Q: What does PBEsol give for Cr3Hf2ZrN6 [Amm2] (under 4 GPa pressure)?
A: The average volume per atom is 10.1 Å³/atom.

Q: What does TPSS give for Ba10As5ClBr4 [R-3m]?
A: The calculated VBM–CBM gap is 1.13 eV.

Task: estimate the LAK result for RuFe [Pm-3m] (remark: doubtful: it includes the strain energy of another functional's geometry).
Answer: total energy with respect to the Cmmm structure -44.50 meV per atom

Q: What does PET-MAD-S 1.6 (machine-learned potential) give for cubic potassium hexabromostannate [Fm-3m]?
A: The average volume per atom is 33.0 Å³/atom.